Within r2SCAN meta-GGA, hexagonal Ti5Si3 (P6_3/mcm) (Mn5Si3 prototype, fully relaxed shear in the (01-10)[2-1-10] slip system) (remark: run without spin, though a magnetic state lies lower at the highest stress) is found to have a Ti–Ti distance for the most elongated Ti–Ti neighbor pair under 0% shear strain of 3.114 Å, a Ti–Ti distance for the most elongated Ti–Ti neighbor pair under 1.4% shear strain of 3.140 Å, a Ti–Ti distance for the most elongated Ti–Ti neighbor pair under 3.5% shear strain of 3.180 Å, a Ti–Ti distance for the most elongated Ti–Ti neighbor pair under 7% shear strain of 3.252 Å, a Ti–Ti distance for the most elongated Ti–Ti neighbor pair under 10.5% shear strain of 3.331 Å and a Ti–Ti distance for the most elongated Ti–Ti neighbor pair under 14% shear strain of 3.411 Å.